Simulation summary

## Sr2CuF6 (Cmce)
spin-polarised G0W0@HSE06 results
HSE06+G0W0 offset of the lowest empty d level above the conduction band minimum: 0.00 eV

## rhombohedral AsNiO3 (R3), start: HSE06
spin-polarised G0W0@HSE06 results
HSE06+G0W0 offset of the lowest empty d level above the conduction band minimum: 0.53 eV

## cubic Rb2NaCrF6 (rubidium sodium chromium fluoride) (Fm-3m)
spin-polarised G0W0@HSE06 results
HSE06+G0W0 offset of the lowest empty d level above the conduction band minimum: 0.00 eV

## monoclinic SrV4O8 (strontium vanadium oxide) (C2/m)
spin-polarised G0W0@HSE06 results
HSE06+G0W0 offset of the lowest empty d level above the conduction band minimum: 0.00 eV

## trigonal Zn3MnS4 (zinc manganese sulfide) (P3m1), start: HSE06
spin-polarised G0W0@HSE06 results
HSE06+G0W0 offset of the lowest empty d level above the conduction band minimum: 0.59 eV

## tetragonal iron chromite (FeCr2O4) (I41/amd)
spin-polarised G0W0@HSE06 results
HSE06+G0W0 offset of the lowest empty d level above the conduction band minimum: 0.00 eV

## Mg2VO3 (C2/m), start: HSE06
spin-polarised G0W0@HSE06 results
HSE06+G0W0 offset of the lowest empty d level above the conduction band minimum: 1.33 eV

## rhombohedral CoLa2O12Sr2W2 (R-3m)
spin-polarised G0W0@HSE06 results
HSE06+G0W0 offset of the lowest empty d level above the conduction band minimum: 0.00 eV

## rhombohedral Ti8O13 (titanium oxide) (R-3)
spin-polarised G0W0@HSE06 results
HSE06+G0W0 offset of the lowest empty d level above the conduction band minimum: 0.00 eV